Simulation summary

formula  symmetry  method  remark  alloy formation enthalpy from the R3 parent compounds KNa2YCl6 and KNa2YBr6 [meV/atom]
KNa2YBr3Cl3  P1, triclinic  HSEsol  doubtful: it includes the strain energy of another functional's geometry  1.892
KNa2YBrCl5  P1, triclinic  HSE06 hybrid DFT  -  -0.784